Compound & Space group & Functional & E$_f$ [eV/atom] \\
\hline
Sr$_2$Pd$_3$ZnAl$_2$Ga$_2$ & #24 & DFT-PBEsol & -0.62 \\